{"compound": "gamma-Ge3N4", "space_group": "Fd-3m", "method": "HSE06", "lowest ω_opt(Γ) (< 0 if imaginary) [cm⁻¹]": 157.3}
{"compound": "silver(III) oxide", "space_group": "Fdd2", "system": "biaxially strained by -1% in the (100) plane", "method": "MACE-MPA-0 (machine-learned potential)", "lowest ω_opt(Γ) (< 0 if imaginary) [cm⁻¹]": 77.72}
{"compound": "ZnSiS3", "space_group": "R-3", "method": "optPBE-vdW", "lowest ω_opt(Γ) (< 0 if imaginary) [cm⁻¹]": 66.36}
{"compound": "GaAlN2", "space_group": "P3m1", "system": "at p = 9 GPa", "method": "GGA-PBEsol", "lowest ω_opt(Γ) (< 0 if imaginary) [cm⁻¹]": 177.9, "mean phonon thermal conductivity κ_ph at a temperature of 300 K [W/(m K)]": 204.6, "κ_L (⊥ c, 300 K) [W/(m K)]": 235.7, "lattice thermal conductivity (κ_xx + κ_yy + κ_zz)/3 at 300 K with one isotope per element [W/(m K)]": 225.7}